Simulation summary

formula & symmetry & theory & DOS near EF (about ±0.2 eV) [states/eV per atom] \\
\hline
Ti2V2Si2C & Cm & PBEsol & 0.662 \\